Crystal  Symmetry  Method  Computed band gap Eg [eV]
monoclinic Y2Sc2AlInP6  P2/m  PBEsol  0.00